Calculated properties

r²SCAN predicts that Ru at the coincidence-site interface formed by joining Cu(111) to Ti(0001) (most stable site, one solute atom per 0.66 nm², matched at 4:3 surface cells, rotated by 30°, Ti strained by -0.6% and -0.6%) (remark: an idealized interface, with no sites tried inside the Ti) has a minimum Ru-Ti distance from the solute of 2.27 Å, a minimum Ru-Cu distance from the solute of 2.49 Å, an atomic magnetic moment of the Ru solute, Hirshfeld partitioning of 0.00 μ_B and a Ru solute Voronoi volume of 13.0 Å³.